Calculated properties

Task: estimate the r2SCAN molecular dynamics result for the recoil ejection of Cl from the surface of clean TiN(100) surface after addition of 5.6 Cl/nm² (PKA: outermost Cl with 1 Cl–Ti bond to the surface, direction: outward normal, cell: 0.71 nm², temperature: 0 K) (remark: not checked against measurements).
Answer: outward kinetic energy left to the Cl once it has escaped (estimated after a recoil of 4.23 eV) 0.01 eV, outward kinetic energy left to the Cl once it has escaped (estimated after a recoil of 4.463 eV) 0.24 eV and outward kinetic energy left to the Cl once it has escaped (estimated after a recoil of 6.232 eV) 1.93 eV

Task: estimate the CCSD(T)//ωB97X-D3(BJ) result for the gas-phase dissociation ZnHEt → ZnH + C2H5 (remark: not checked against measurements).
Answer: bond dissociation energy at 0 K 3.01 eV

Task: estimate the DD-PBE0 on HSE06 geometries result for Au on Si's site next to interstitial F in diamond cubic Si (Fd-3m) (charge +1, spin 1/2, about Cs symmetry, nucleus: Si with 4 Si at 2.34 to 2.36 Å, 5.79 Å from the atom with the most spin) (remark: the isotropic part lacks core polarization).
Answer: isotropic ²⁹Si hyperfine coupling a -12.6 MHz and axial ²⁹Si hyperfine coupling b (A∥ = a + 2b) -2.03 MHz

Q: What does DFT (LDA) give for a 4-layer stack of InSe in AbbA BccB CaaC AccA stacking (sites lettered from the bottom, anions in capitals) (remark: not checked against measurements)?
A: The lattice constant (fixed at the lone layer's) is 3.951 Å, the electrostatic potential step (vacuum above minus below) is -24.9 mV and the out-of-plane 2D polarization (positive upward) is -0.220 pC/m.

Task: estimate the ωB97M-V//ωB97X-D3(BJ) result for the gas-phase dissociative electron attachment e⁻ + P(NMe2)3 → P(NMe2)2⁻ + NMe2 (remark: not checked against measurements).
Answer: thermochemical threshold energy at 0 K 2.37 eV

Q: What does DFT (r2SCAN) give for an extra Tl atom in amorphous SiO2 (charge +1, mean over cells' lowest sites) (remark: a learned potential made the glass)?
A: The Bader charge of Tl is 0.89 e and the net spin moment is 0 μB.

Task: estimate the DFT (r2SCAN) result for wurtzite GaN with Zn on 12.5% of the cation sites and Si on 12.5% of the cation sites (stress-free, one quasi-random Ga36Zn6Si6N48 cell, lowest unconstrained path found for polarization reversal in 48 formula units) (remark: not checked against measurements).
Answer: switching barrier 97.3 meV per formula unit

Q: What does DFT (r2SCAN) give for an O atom (bonded to 2 In and 1 Ga; 3.99 Å from the defect) at an O vacancy holding two H (charge 0; as two H on metals; the missing O was bonded to 2 In and 2 Zn; nearest metals Zn at 2.1 Å, In at 2.2 Å, Zn at 2.6 Å, In at 3.2 Å and Ga at 3.4 Å) in low-density a-InGaZnO₄ (ρ = 5.24 g/cm³) (remark: not checked against measurements; a learned potential made the glass; includes a lasting rearrangement of the glass; with the core hole its sign may differ)?
A: The initial-state O 1s binding-energy shift (relative to its element's mean in the defect-free film) is -0.22 eV and the initial-state O 1s binding-energy shift (relative to the same atom without the defect) is 0.12 eV.

Task: estimate the RPBE ΔSCF on r2SCAN+rVV10 geometries result for a surface Ir atom (bonded to H and 9 Ir, and to Si of the adsorbate; 0.2 Å above the adsorbate-free surface's top heavy atom; one of 3 alike) beside reacted SiH3Cl (split into ClSi (on Ir) and 3 × H (on Ir)) on adsorbate-free Ir(111) (areal coverage of 0.98 per square nanometer) (remark: its lab check passed, but had no case like this; other products may be lower).
Answer: core-level Ir 4f7/2 binding energy (from the Fermi level, calibrated to one measured line) 60.75 eV and core-level Ir 4f7/2 binding-energy shift (relative to the substrate's own line) -0.06 eV

Q: What does optB88-vdW//rev-vdW-DF2 give for N(CH₃)₂ on CoAl(110) with mixed Al/Co termination (surface cell area 0.91 nm²) (remark: not checked against measurements; the surface itself rearranges; at best metastable in rev-vdW-DF2; a forced packing, past saturation; lies above a mixture of thinner and denser layers in rev-vdW-DF2)?
A: The mean formation energy per adsorbate (7.7 per nm², against CH4(g), NH3(g) and H2(g)) is 3.11 eV.

Q: What does HSE06 ΔSCF on r2SCAN+rVV10 geometries give for a surface Hf atom (bonded to 6 O, and to Cl of the adsorbate; 2.0 Å below the adsorbate-free surface's top heavy atom) beside reacted SiMe3Cl (split into C3H9Si (on O) and Cl (on Hf)) on hydroxylated (1̄11) face of monoclinic-phase HfO₂ bearing 2.3 terminal and 2.3 bridging OH groups per square nanometer (areal coverage of 0.76 per square nanometer) (remark: its lab check passed, but had no case like this; other products may be lower; less sure for a transition metal in a compound)?
A: The core-level Hf 4f7/2 binding-energy shift (relative to the substrate's own line) is 0.10 eV.

Q: What does RPBE//rev-vdW-DF2 give for the reaction Ni(Cp)* → Ni(cyclo[CCHCHCHCH])* + H* on Ni/Si-terminated NiSi(010) (axes b < a < c) (remark: this method puts whole depositions too far uphill)?
A: The reaction energy (each species adsorbed separately) is 0.12 eV.